First-principles data

According to transition-state theory on optB88-vdW//r²SCAN+rVV10, (cyclopentadienyl)tris(dimethylamido)hafnium adsorbed on a full inhibitor layer of aniline (bound by aniline → C6H6N* + ½ H2; 2.0 per nm²) on bare W(110) (1.48 nm² cell, gas at 10 Pa) (remark: not checked against measurements; its electronic state is in doubt; with estimated vibrations) has a log10 of the equilibrium fractional coverage by the intact molecule, ignoring reactions (250 °C) of -4.4.
At the RPBE//rev-vdW-DF2 level, the reaction Si2* → 2 Si* on Si-terminated IrSi(011) (axes b < a < c) (remark: not checked against measurements) shows a reaction energy (each species adsorbed separately) of -0.38 eV.
According to PBE0-D3(BJ)//ωB97X-D3(BJ), the formation of the CHBrI⁺/H⁻ ion pair in electron collisions with free CH$_2$BrI molecules (remark: not checked against measurements) has a thermochemical threshold energy at 0 K of 11.32 eV.
At the r²SCAN+rVV10 level, orthorhombic Pca2_1 HfO$_2$ with Al and Ti on 12.5% and 6.25% of the cation sites and compensating V_O on 3.12% of the O sites (unstressed, one Hf$_{26}$Al$_4$Ti$_2$O$_{62}$ SQS, uniform polarization inversion, SA-type oxygen displacement across the cation planes, Pbcm structure on the path) (remark: this method missed its lab check; the polar phase is strongly distorted; real films switch at far lower fields) shows an intrinsic coercive field from the path's steepest slope (forward) of 15.7 MV/cm and an intrinsic coercive field from the path's steepest slope (backward) of 14.2 MV/cm.
At the r2SCAN meta-GGA level, a Zn atom (bonded to 4 O; to 5 O without the defect; 3.99 Å from the defect) at interstitial H (charge -1; as H on metal; nearest metals Zn at 1.9 Å, In at 2.0 Å, In at 2.2 Å, Zn at 3.2 Å and Ga at 3.3 Å) in In-Ga-Zn oxide (amorphous, 5:1:6 metal atomic ratio) (remark: such values missed their lab check; a learned potential made the glass; usually not the lowest form at this charge) shows a quadrupole coupling C_Q of ⁶⁷Zn of -22.7 MHz and a field-gradient asymmetry η of 0.50.
At the r2SCAN meta-GGA level, Ir in an interstitial position in α-quartz silica (No. 154) (spin magnetic moments of 0 and 1 μB in charge states -1 and -2, respectively, metastable in charge state -1) (remark: such barriers missed their lab check, and real ones can be far lower) shows a classical capture barrier from the configuration-coordinate curves (electron capture at charge -1) of 0.00 eV and a Marcus capture barrier (electron capture at charge -1) of 0.00 eV.
At the r2SCAN meta-GGA level, Si-doped monoclinic HfO$_2$ (P21/c) with 12.5% of the cations substituted and the dopants clustered on neighboring sites (Hf$_{28}$Si$_4$O$_{64}$ supercell, cell shape and volume relaxed to zero stress) (remark: not checked against measurements; the monoclinic phase is strongly distorted) shows a shortest edge of the pseudocubic cell of 5.023 Å, a middle edge of the pseudocubic cell of 5.069 Å and a longest edge of the pseudocubic cell of 5.338 Å.
At the scalar-relativistic PBE0 level, an isolated pair of neutral H and C atoms (lowest electronic state found, relative to the separate atoms) (remark: not checked against measurements) shows an interaction energy (0.6 Å apart) of 9.491 eV, an interaction energy (0.7 Å apart) of 2.889 eV, an interaction energy (0.8 Å apart) of -0.659 eV and an interaction energy (0.9 Å apart) of -2.484 eV.
At the ωB97M-V//ωB97X-D3(BJ) level, the gas-phase reaction HF + Si(CH3)(OSiH3)3 → CH4 + SiF(OSiH3)3 (second reactant: a molecular model of a methyl; surface modeled: a low-k organosilicate) (remark: not checked against measurements) shows a reaction enthalpy at 298 K of -143.6 kJ/mol, a Gibbs energy of reaction at 100 °C and 1 bar of -144.2 kJ/mol, a Gibbs energy of reaction at 200 °C and 1 bar of -143.8 kJ/mol, a Gibbs energy of reaction at 300 °C and 1 bar of -143.1 kJ/mol and a Gibbs energy of reaction at 400 °C and 1 bar of -142.2 kJ/mol.
At the rev-vdW-DF2 level, a 6-atom Co cluster on monolayer WS2 (lowest form found, unreacted with the surface) (remark: the same calculation in r2SCAN+rVV10 missed its lab check; rests on an intact structure that is metastable against reacting with the surface) shows a binding energy per atom against isolated adatoms (positive if bound) of 0.78 eV, an energy to detach one atom as an isolated adatom of 1.46 eV, an energy per atom relative to the bulk metal of 1.89 eV, a binding energy per atom against free atoms (positive if bound) of 3.28 eV, an energy to split into adsorbed clusters of 4 and 2 atoms of 1.60 eV and an energy to split into adsorbed clusters of 3 and 3 atoms of 1.72 eV.
According to ωB97M-V//ωB97X-D3(BJ), gaseous Mo(O)Et (name: ethyloxomolybdenum) (remark: not checked against measurements; a ground state's spin is unsure) has an adiabatic ionization energy (the cation is rearranged) of 7.03 eV, an adiabatic electron affinity of 1.03 eV and an anion vertical detachment energy of 1.07 eV.
At the r²SCAN-D4/SMD//B3LYP-D4 level, the reaction HBr + InCl$_2$(PH$_2$)(H$_2$O) → PH$_3$ + InBrCl$_2$(H$_2$O) in aqueous solution (1 M undissociated species in pure water, implicit solvent only) (remark: checked against only a few measurements) shows a Gibbs energy of reaction at 25 °C of -60.8 kJ/mol.
According to B2GP-PLYP-D3(BJ)//ωB97X-D3(BJ), the gas-phase dissociation GaMe2(acac) → GaMe2 + acac (acac: acetylacetonato) (remark: not checked against measurements) has a bond dissociation energy at 0 K of 4.86 eV.
According to r²SCAN on r²SCAN+rVV10 geometries, a surface Si atom (bonded to 3 Si, and to O of the adsorbate; 0.4 Å below the adsorbate-free surface's top heavy atom) beside reacted CF3COOH (split into C2F3O2 (on Si) and H (on Si)) on clean Si(100)-p(2×2) with buckled dimers (coverage 0.85 × 10¹⁴ cm⁻²) (remark: other products may be lower) has a Bader charge of Si (ground state) of 0.78 e and a Bader charge of Si (with the core hole, counting its charge) of -0.32 e.
According to ωB97M-V//ωB97X-D3(BJ), gaseous Ir(NCMe) (name: (acetonitrile)iridium) (remark: not checked against measurements) has an adiabatic electron affinity (the anion is in loosely held pieces) of 0.79 eV.
According to r²SCAN ΔSCF on r²SCAN+rVV10 geometries, a C atom (in C5H5Mg; bonded to H and 2 C) of reacted MgCp2 (split into C5H5Mg (on O and Zn) and C5H5 (on In)) on bare amorphous InGaZnO4 (coverage 0.86 per nm²) (remark: its lab check passed, but had no case like this; one small patch, and a learned potential made the glass; other products may be lower) has a core-level C 1s binding energy (from the vacuum level of the adsorbate-free surface, calibrated to one measured line) of 289.86 eV.
According to PBEsol on HSE06 geometries, Ti on Si's site next to a vacancy of Si in 4H-SiC (P63mc) (4H polytype, charge -2, spin 1, on the hexagonal site of Si and the quasi-cubic site of Si, about Cs symmetry, nucleus: Si with 4 C at 1.84 to 1.91 Å, 3.65 Å from the atom with the most spin) has a net spin on the atom (in its Voronoi cell) of 0.007 electrons.
According to r²SCAN + Landauer transport, the fcc Rh(111) / 7.1 Cl atoms per nm² / fcc Rh(111) junction (listed from the bottom up, close-packed rows parallel, the two leads twinned) (remark: this method missed its lab check on sharp joins of pure metals; an idealized interface) has a specific resistance of 0.557 fΩ m², a mean electron reflection probability of 54.7 % and a Landauer conductance per area of 0.9832 ×10¹⁵ S/m².
At the HISS level, an interstitial O2 molecule in amorphous In-Ga-Zn oxide (In:Ga:Zn = 1:1:2) (at a site beside a void where it rests at charge 0 as a triplet O2 molecule, with O bonded to no metal, and O bonded to Zn at 2.36 Å, Zn at 2.44 Å, Fermi level at the conduction band minimum, against O2 gas) (remark: a learned potential made the glass; not checked against measurements, and a related check on crystals missed; without dispersion; one site in one model) shows a formation energy (charge 0) of 1.75 eV, a formation energy (charge -1) of 0.56 eV and a formation energy (charge -2) of -0.57 eV.
At the PBEsol ΔSCF on r²SCAN+rVV10 geometries level, a surface F atom (bonded to Hf, and to Mo of the adsorbate; 0.6 Å below the adsorbate-free surface's top heavy atom) beside intact adsorbed MoO2Cl2 on fluorinated monoclinic HfO$_2$($\bar{1}$11) with a surface F density of 18.3 × 10¹⁴ cm⁻² (coverage 0.76 × 10¹⁴ cm⁻²) (remark: its lab check passed, but had no case like this; the surface is metastable, as it has a lower form; a bond of the surface opens) shows a core-level F 1s binding energy (from the vacuum level of the adsorbate-free surface, calibrated to one measured line) of 691.70 eV.
According to PBEsol on HSE06 geometries, an O vacancy with added 2 F (charge 0; 1.5 Å into the amorphous InGaZnO4 from the interface; nearest its centre are F at 1.0 Å, Zn at 1.5 Å and F at 1.7 Å) in a stack of atomistic model 2 of the all-amorphous SiO$_2$-on-InGaZnO$_4$ stack (remark: atoms' shifts narrowly missed their lab check; one small model of the interface; includes a wider rearrangement of the stack) has an initial-state O 1s binding-energy shift caused by the defect (one atom 4.6 Å from the defect's centre) of -0.09 eV.
At the ωB97M-V//ωB97X-D3(BJ) level, the gas-phase dissociation SiFClI⁺ → SiFCl + I⁺ (remark: not checked against measurements) shows a dissociation energy at 0 K of 3.63 eV.
According to DFT (PBEsol), monoclinic (P21/c) Hf0.5Zr0.5O2 with Sn on 6.25% of the cation sites and uncompensated vacancies on 3.12% of the O sites (stress-free, one quasi-random Hf15Zr15Sn2O62 cell) (remark: not checked against measurements) has a calculated band gap (counting any defect levels) of 2.68 eV.
According to r2SCAN meta-GGA, tetragonal (P42/nmc) ZrO2 with Bi on 12.5% of the cation sites and compensating vacancies on 3.12% of the O sites (stress-free, one quasi-random Zr28Bi4O62 cell) (remark: the same calculation in r2SCAN+rVV10 missed its lab check; the tetragonal cell is distorted, and is tetragonal only on average) has a mean static permittivity (at fixed strain) of 46.9, a lowest principal static permittivity (at fixed strain) of 24.3, a middle principal static permittivity (at fixed strain) of 46.6 and a highest principal static permittivity (at fixed strain) of 69.8.